First-principles data

formula	space group	system	method	remark	result
SiO2 (amorphous, 4.1 surface F per nm²)	-	reaction F* + SiMe3(NMe2) → NMe2* + SiMe3F (SiMe3(NMe2) = (dimethylamino)trimethylsilane), A = 1.45 nm² per cell	r2SCAN+rVV10	this method missed its lab check on barriers; one patch of a glass that a learned potential made; the slab has a lower form	activation barrier (from the adsorbed state) 1.10 eV; transition-state energy (relative to the separated reactants) 0.44 eV
gold	Fm-3m	under (111)[11-2] shear, all other stress components relaxed	GGA-PBEsol	not checked against measurements; so low a stress is rough, and there may be a later peak	engineering shear strain at the peak stress 10.5 %
ZnInGaO4	R3m	Na on In's site, ordered model, charge -2, no free-carrier scattering, 1e20 defects/cm³, 300 K, relaxation-time approximation	PBEsol (partly with r2SCAN force constants) + T-matrix and Boltzmann transport	the same calculation in r2SCAN missed its lab check on dopants that give free carriers; the defect's scattering is probably a little low; the change in the bonds probably reaches beyond the atoms calculated; the real, disordered material conducts heat much less well	phonon frequency (below which 50% of the heat is carried) 1.5 THz; phonon mean free path (below which 50% of the heat is carried) 200 nm
a-InGaZnO (In:Ga:Zn = 5:1:6)	-	O atom (bonded to 1 In and 3 Zn; 3.08 Å from the defect) at an O vacancy holding one H (charge +1; as H on metal; the missing O was bonded to 1 In, 1 Ga and 2 Zn; nearest metals Ga at 1.8 Å, Zn at 2.0 Å, In at 2.1 Å, Zn at 2.7 Å and Zn at 3.0 Å)	LAK on r2SCAN geometries	such values missed their lab check; a learned potential made the glass	quadrupole coupling C_Q of ¹⁷O 3.78 MHz
aqueous [Ag(NH3)(OH)]	-	linear, singlet	B3LYP-D4/C-PCM with no outer waters	-	O-H bond length of the most positive H 0.969 Å; zero-point energy 130.2 kJ/mol; coordination number of Ag 2
amorphous Si3N4 with 4.3 NH2 and 4.3 NH per nm², carrying the product of N-H* + MoO2Br2 → N-MoO2Br* + HBr	-	reaction MoO2Br* + H2 → MoHO2* + HBr, 1.16 nm² cell, gas at 10 Pa	transition-state theory on optB88-vdW//r2SCAN+rVV10	not checked against measurements; its edge-sharing tetrahedra may be unusually reactive; one patch of a glass that a learned potential made; the adsorbed by-product has given its proton to another atom; the precursor's own reaction is doubtful; the slab has a lower form	log10 of the net rate per site in s⁻¹, ignoring competing reactions (150 °C) -12.2; log10 of the net rate per site in s⁻¹, ignoring competing reactions (250 °C) -9.4; log10 of the net rate per site in s⁻¹, ignoring competing reactions (350 °C) -7.5; log10 of the net rate per site in s⁻¹, ignoring competing reactions (450 °C) -6.2
bulk polar (Pca21) ZrO2	-	stress-free	PBEsol on r2SCAN+rVV10 geometries	not checked against measurements	optical permittivity normal to (001) 5.43
W/W via interface, bcc (110) on both sides, with 3.5 O atoms/nm² at the interface	-	bottom-to-top order, close-packed directions parallel	r²SCAN	this method missed its lab check; an idealized interface; the parted faces rebuild	work of separation (at the weakest cut) 5.27 J/m²
the aqueous cleavage of the Ge-Si bond of Ge(SiH3)(OH)2-SiH3 (a cluster model of SiGe) by H3PO4	-	3 further explicit waters, etchant at 1 mol/L, direct path with no adduct	LC-ωPBE-D3(BJ)/SMD//B3LYP-D4	this method missed its lab check	Gibbs energy of the reactant complex relative to the separated reactants (25 °C) 14.8 kJ/mol; Gibbs energy of the intermediate relative to the separated reactants (with the bond broken and a new group on the center, 25 °C) 161.4 kJ/mol; Gibbs energy of the second transition state relative to the separated reactants (2 H transfers, 25 °C) 163.3 kJ/mol; Gibbs energy of the product complex relative to the separated reactants (25 °C) -7.8 kJ/mol
2H-molybdenum ditelluride	P63/mmc	Zr(Mo) center	HSE06	-	highest stable charge 0.00 e; lowest stable charge -2 e
bare C54-TiSi2(001)	-	C atom (in CH3; bonded to 3 H, and to Si of the surface) of reacted InMe3 (split into C2H6In (on Si and Ti) and CH3 (on Si)), coverage 0.64 per nm²	PBEsol ΔSCF on r2SCAN+rVV10 geometries	not checked against measurements; the thin slab distorts; the surface is metastable, as it has a lower form; other products may be lower	core-level C 1s binding-energy shift (relative to C bonded to 3 H and In in gaseous InMe3, after adding the adsorbate-free surface's work function) -1.45 eV
sublimation Ta2(NEt2)4Cl6(s) → Ta2(NEt2)4Cl6(g)	-	P-1 molecular crystal with 2 formula units in the primitive unit cell	rev-vdW-DF2	this method missed its lab check on differences between like compounds; this functional's sublimation energies depend on the pseudopotentials	static sublimation energy (no vibrations) 181.5 kJ/mol; sublimation enthalpy at 298 K (estimated as the static energy minus 2RT) 176.5 kJ/mol; energy to separate the crystal into unrelaxed molecules 193.6 kJ/mol; energy change of a free molecule on relaxing from its shape in the crystal -12.1 kJ/mol
gas-phase reaction PH2(NiPr2) → PH3 + iPrN=CMe2	-	-	PBE0-D3(BJ)	not checked against measurements	reaction enthalpy at 298 K 55.0 kJ/mol; reaction entropy at 298 K and 1 bar 172 J/(mol K)
Ni4ScAs2	P42/mnm	r²SCAN geometry	HSE06	-	mean Fermi velocity 4.05 ×10⁵ m/s
aqueous cleavage of the Si-O bond of Si(CH=CH2)(OH)2-OSiH3 (a cluster model of a low-k film or a silane's monolayer) by H3PO4	-	etchant conc. 1 M, 3 added explicit waters, 2nd alternate to the lowest path located, associative type	PBE0-D3(BJ)/SMD//B3LYP-D4	this method missed its lab check	Gibbs energy barrier at 25 °C (largest rise from the reactants or any minimum reached first) 86.2 kJ/mol
surface step Ti(NH2)I2* + H* → Ti(NH2)I* + HI* on the N/Ti-terminated (100) face of TiN	-	-	r2SCAN+rVV10//rev-vdW-DF2	this method puts whole depositions too far uphill	reaction energy (each species adsorbed separately) 2.14 eV
Rh2YB2C	I4/mmm	r²SCAN geometry	r²SCAN	-	mean Fermi velocity 6.04 ×10⁵ m/s
dissociation of adsorbed SiClI3 into adsorbed SiClI2 and an adsorbed I atom on Si-terminated MnP-type RhSi(011) (axes b < a < c)	-	-	harmonic transition-state theory on rev-vdW-DF2	this method missed its lab check on barriers; a reactant or product has no intact minimum; further bonds break past the saddle	log10 of the forward rate constant in s⁻¹ (200 °C) 12.5; log10 of the forward rate constant in s⁻¹ (300 °C) 12.5; log10 of the forward rate constant in s⁻¹ (400 °C) 12.5; log10 of the reaction probability per collision from the gas (300 °C) 0.0
Pt(111) (clean surface)	-	bis(cyclopentadienyl)ruthenium adsorbed, A = 1.07 nm² per cell	transition-state theory on optB88-vdW//r2SCAN+rVV10	not checked against measurements; crowded by its periodic images; its electronic state is in doubt; the adsorbed molecule has a nearly broken bond	Arrhenius activation energy of molecular desorption (250 °C) 1.78 eV; log10 of the rate constant of molecular desorption in s⁻¹ (150 °C) -3.1; log10 of the rate constant of molecular desorption in s⁻¹ (250 °C) 1.0; log10 of the rate constant of molecular desorption in s⁻¹ (350 °C) 3.7; log10 of the rate constant of molecular desorption in s⁻¹ (450 °C) 5.6
reaction of adsorbed NH3 with adsorbed Cl to form adsorbed NH2 and HCl on the Si-terminated (210) surface of TiSi (lattice constants b < c < a)	-	-	harmonic transition-state theory on r2SCAN+rVV10//rev-vdW-DF2	the same calculation in rev-vdW-DF2 missed its lab check on barriers	log10 of the backward rate constant in s⁻¹ (300 °C, per site at unit coverages) 11.1
CH2C adsorbed on Ru/Si-terminated CsCl-type RuSi(110)	-	-	rev-vdW-DF2	-	shortest bond from adsorbate C to surface Si 1.84 Å; shortest bond from adsorbate C to surface Ru 2.07 Å; C-C bond length within the adsorbate 1.40 Å; longest C-H bond length within the adsorbate 1.10 Å
indium gallium oxide (amorphous, 3 In per 1 Ga)	-	In atom (bonded to 5 O; to 6 O without the defect; 3.58 Å from the defect) at an O vacancy (charge 0; the missing O was bonded to 4 In; nearest metals In at 1.9 Å, In at 2.1 Å, In at 2.3 Å, In at 3.0 Å and Ga at 3.2 Å)	HSE06 on r2SCAN geometries	such values missed their lab check, which had only other elements; a learned potential made the glass; it may ionize in a larger cell	quadrupole coupling C_Q of ¹¹⁵In 277 MHz
fluorinated wurtzite ZnO (10-10) surface with an F coverage of 11.9 nm⁻²	-	ligand transfer F* + BCl3 → Cl* + BFCl2, which hands Cl to a top Zn atom (originally bonded to 4 F and 1 O), surface area of 1.34 nm² per cell	ωB97M-V//r2SCAN+rVV10	r2SCAN+rVV10 missed its lab check on barriers; a higher saddle may lie on the way; no saddle was found; the surface is metastable, as it has a lower form	overall barrier (largest rise from any state to a later one, desorption included) 0.42 eV
one F atom replacing one O atom in amorphous Ga-Zn oxide (Ga:Zn atomic ratio 1:1)	-	original O-site coordination: 1 Ga + 2 Zn at 1.80, 1.85 and 1.96 Å, respectively	DD-PBE0	a learned potential made the glass; not checked against measurements; one site in one model; the ion has left its site, so it's more like an interstitial near a neutral vacancy; includes a lasting rearrangement of the glass	transition level below conduction band (+1/-1) 0.42 eV
a-InGaZnO (In:Ga:Zn = 3:1:1)	-	O atom (bonded to 1 In, 1 Ga and 2 Zn; 3.59 Å from the defect) at an O vacancy (charge +2; the missing O was bonded to 2 In and 1 Zn; nearest metals In at 2.6 Å, In at 2.6 Å, Zn at 2.9 Å, Ga at 3.1 Å and In at 3.5 Å)	r²SCAN	not checked against measurements; a learned potential made the glass; includes a lasting rearrangement of the glass; without the cell's charged background, about 0.2 eV higher per unit of positive charge; with the core hole its sign may differ	initial-state O 1s binding-energy shift (relative to its element's mean in the defect-free film) 0.76 eV; initial-state O 1s binding-energy shift (relative to the same atom without the defect) 0.29 eV
Mn adatom on a free-standing 1T-PtS2 monolayer with a nearest-neighbour S divacancy across the layer, one vacancy in the top and one in the bottom face	-	-	RPBE on r2SCAN+rVV10 geometries	not checked against measurements; the empty opening is metastable; a trap on the path costs more to leave; leaving the opening costs more	barrier to pass through the sheet from where it lands 0.94 eV
the gas-phase dissociative ionization e⁻ + GaHI → GaH + I⁺ + 2 e⁻	-	-	PBE0-D3(BJ)//ωB97X-D3(BJ)	not checked against measurements	thermochemical threshold energy at 0 K 12.23 eV
indium gallium oxide (amorphous, 1 In per 1 Ga)	-	O atom (bonded to 1 In and 2 Ga; 3.70 Å from the defect) at an O vacancy holding one H (charge +1; as H on metal; the missing O was bonded to 2 In and 1 Ga; nearest metals In at 1.8 Å, In at 2.0 Å, Ga at 2.8 Å, In at 3.6 Å and Ga at 3.7 Å)	LAK on r2SCAN geometries	such values missed their lab check; a learned potential made the glass; includes a lasting rearrangement of the glass	quadrupole coupling C_Q of ¹⁷O 4.30 MHz
hydroxylated bixbyite In2O3(111), with 3.4 bridging OH per nm²	-	band of the symmetric C-H stretch of CH3 bonded to Si (3 modes per cell) at the reacting site after the step O-H* + SiMe3(NMe2) → O-SiMe3* + HNMe2, 1.8 nm² cell	rev-vdW-DF2	the product may have lower forms	mean length of the stretching bonds 1.105 Å
loss of chlorine from SiCl3N(C(CH3)(NCH3))(CH3)* to yield SiCl2N(C(CH3)(NCH3))(CH3)* and Cl* on the Si-terminated (011) facet of IrSi (Miller indices for a unit cell with b < a < c)	-	-	rev-vdW-DF2	this method missed its lab check; a lower, chelated state may have been missed; DFT didn't follow the whole path	activation barrier from the adsorbed reactant 0.43 eV
clean silicon (001) 2×1 surface with one tin atom in the nearest like top-layer site not bonded to the site	-	reaction BH3(g) → BH2* + H* (dissociative adsorption) at the two atoms of one dimer (bare Si and bare Si), A = 2.36 nm² per surface cell	HSE06-D3(BJ)//r2SCAN+rVV10	not checked against measurements	adsorption energy before reaction (negative if bound) -2.13 eV; reaction energy (from the separated reactants to the product) -2.03 eV
β-ZrF4(-111)	-	reaction Zr(hfac)3* + F* + Hhfac(g) → Zr(hfac)4* + HF(g) at a top Zr atom (originally bonded to 6 F), 1.80 nm² cell	r2SCAN+rVV10	not checked against measurements; a state may be metastable; crowded by its periodic images	reaction energy of the ligand's uptake 1.03 eV